First-principles data

At the PET-OMat-S (machine-learned potential) level, a neutral As vacancy (site 3 of 5) in Ga4BAs5 in R3m (70-atom cell, from the pure elements) shows a defect formation energy of 2.46 eV.
According to HSE06, a neutral Nb vacancy (site 1 of 2) in Nb4AlC2As in P-6m2 (32-atom cell, from the pure elements) (remark: doubtful: it includes the strain energy of another functional's geometry) has a defect formation energy of 3.58 eV.
According to SOGGA, neutral V_Ga in orthorhombic ZrCuGa intermetallic in Imm2 (pure-element reservoirs, 24-atom supercell) (remark: doubtful: it includes the strain energy of another functional's geometry) has a defect formation energy of 3.38 eV.
At the LDA level, neutral V_P in trigonal As3B6PSb2 in P3m1 (pure-element reservoirs, 48-atom supercell) (remark: doubtful: it includes the strain energy of another functional's geometry) shows a defect formation energy of 4.02 eV.
According to revTPSS, neutral V_Mo (site 3 of 3) in monoclinic Mo3S2Te6W in Cm (pure-element reservoirs, 24-atom supercell) (remark: doubtful: it includes the strain energy of another functional's geometry) has a defect formation energy of 3.29 eV.
According to r²SCAN+SOC, neutral V_Ti in cubic HfTiAl4 intermetallic in F-43m (pure-element reservoirs, 48-atom supercell) has a defect formation energy of 2.88 eV.
At the HSE06 level, neutral H_i in tetragonal GeS2 in I-42d (30-atom supercell, Ge-rich conditions) (remark: doubtful: it includes the strain energy of another functional's geometry) shows a defect formation energy of 1.61 eV.
According to HSE06, a neutral Pt-on-Ge antisite in YPt2Ge in P63/mmc (32-atom cell, from the pure elements) (remark: doubtful: it includes the strain energy of another functional's geometry) has a defect formation energy of 1.00 eV.
At the r²SCAN+SOC level, neutral Mg_La (site 1 of 5) in tetragonal MgLa12Al3 intermetallic in P4/mmm (pure-element reservoirs, 32-atom supercell) (remark: doubtful: it includes the strain energy of another functional's geometry) shows a defect formation energy of -0.16 eV.
At the PBEsol level, neutral V_N in tetragonal calcium platinum nitride (CaPtN) in P4_2/mmc (pure-element reservoirs, 24-atom supercell) (remark: doubtful) shows a defect formation energy of 1.67 eV.
At the r²SCAN+D3(BJ)-ATM level, neutral Vac_C in hexagonal titanium vanadium indium carbide (TiVInC) in P6_3mc (pure-element reservoirs, 32-atom supercell) (remark: doubtful: the cells may be in different spin or electronic states, so their differences needn't come from the stated change) shows a defect formation energy of 3.24 eV.
According to r²SCAN+SOC, neutral V_Rh (site 4 of 4) in tetragonal Ti2Rh9Cu intermetallic in P4/mmm (pure-element reservoirs, 48-atom supercell) (remark: doubtful: it includes the strain energy of another functional's geometry) has a defect formation energy of 1.98 eV.
According to SevenNet-l3i5 (machine-learned potential), neutral V_Au (12-fold site) in tetragonal calcium gold germanide (CaAu6Ge2) in P4/mmm (pure-element reservoirs, 36-atom supercell) has a defect formation energy of 0.30 eV.
At the r2SCAN level, a neutral C vacancy in LaYFe2CGe2 in Cm (28-atom cell, from the pure elements) (remark: doubtful) shows a defect formation energy of 0.45 eV.
According to r²SCAN+D4, neutral V_Se (4-fold site) in monoclinic sodium aluminum selenide (NaAlSe2) in C2/m (pure-element reservoirs, 32-atom supercell) (remark: doubtful: it includes the strain energy of another functional's geometry) has a defect formation energy of 3.33 eV.
According to r2SCAN, neutral Ni_i in tetragonal yttrium nickel zinc arsenide (Y2Ni4ZnAs3) in P-4m2 (pure-element reservoirs, 30-atom supercell) has a defect formation energy of 2.04 eV.
At the PBEsol level, a neutral Ni vacancy in SrMg11Ni in C2/m (52-atom cell, from the pure elements) shows a defect formation energy of 0.78 eV.
According to PBEsol, a neutral N interstitial in Ba3ScTi2O9 in P-3m1 (30-atom cell, from the pure elements) has a defect formation energy of 1.70 eV.
According to MS-PBEl, neutral Si_Ge in orthorhombic GeSi9Sn2 in Pmm2 (pure-element reservoirs, 48-atom supercell) (remark: doubtful: it includes the strain energy of another functional's geometry) has a defect formation energy of -0.04 eV.
According to OFR2, neutral V_Rh in trigonal Rh2Pt7 intermetallic in P-31m (27-atom supercell, Rh-rich conditions) (remark: doubtful: it includes the strain energy of another functional's geometry) has a defect formation energy of 1.05 eV.
According to SG4, neutral Sn_i in rhombohedral ZrTi6Sn4 intermetallic in R-3m (pure-element reservoirs, 33-atom supercell) (remark: doubtful: it includes the strain energy of another functional's geometry) has a defect formation energy of 2.66 eV.
According to HSE06, neutral V_As in triclinic AsMo2S2 in P-1 (pure-element reservoirs, 30-atom supercell) (remark: doubtful: it includes the strain energy of another functional's geometry) has a defect formation energy of 1.83 eV.
According to GAM, neutral Au_Ni in tetragonal MgNiAu6 intermetallic in P4/mmm (pure-element reservoirs, 32-atom supercell) (remark: doubtful: it includes the strain energy of another functional's geometry) has a defect formation energy of 0.03 eV.
At the r2SCAN level, neutral Nb_Au in cubic NbCo4Au intermetallic in F-43m (pure-element reservoirs, 24-atom supercell) shows a defect formation energy of -0.58 eV.
According to AM05, neutral V_Ga (site 2 of 2) in tetragonal MgRh4ZnGa2 intermetallic in P4/mmm (pure-element reservoirs, 32-atom supercell) (remark: doubtful: it includes the strain energy of another functional's geometry) has a defect formation energy of 4.59 eV.
According to PBEsol, neutral V_Pd (next to 1 Al, 6 Pd and 7 Sc) in trigonal Sc2Pd3Al intermetallic in P-3m1 (pure-element reservoirs, 48-atom supercell) has a defect formation energy of 2.01 eV.
According to WC, a neutral Ti-on-Ta antisite (next to 12 Co, 2 Ta and 2 Ti) in TiTa2NbCo8 in Pmm2 (24-atom cell, from the pure elements) (remark: doubtful: it includes the strain energy of another functional's geometry) has a defect formation energy of -0.14 eV.
At the HSE06 level, a neutral C vacancy in Ti3Hf2C2N3 in R-3m (40-atom cell, from the pure elements) (remark: doubtful: it includes the strain energy of another functional's geometry) shows a defect formation energy of 1.53 eV.
At the PBEsol level, neutral V_Ca in orthorhombic Ca2Ag4Al5 intermetallic in Fmmm (pure-element reservoirs, 33-atom supercell) shows a defect formation energy of 2.86 eV.
At the HSE06+D3(BJ) level, neutral Ga_i in monoclinic Ga8S3SeTe4 in Pm (pure-element reservoirs, 32-atom supercell) (remark: doubtful: it includes the strain energy of another functional's geometry) shows a defect formation energy of 1.59 eV.
According to optB86b-vdW, neutral V_Ba (next to 12 Ag and 6 Au) in orthorhombic Ba2Au5Ag5 intermetallic in Pmmm (pure-element reservoirs, 24-atom supercell) (remark: doubtful: it includes the strain energy of another functional's geometry) has a defect formation energy of 3.37 eV.
According to r2SCAN, neutral V_Te (next to 2 Cd and 2 Hg) in monoclinic CdHg4Se3Te2 in Cm (pure-element reservoirs, 30-atom supercell) has a defect formation energy of 1.51 eV.